Simulation summary

## Tl2CuCdF6 in I4/mmm
r2SCAN+U results
sizes of spin moments (with spin-orbit coupling, Cu): 0.80 μB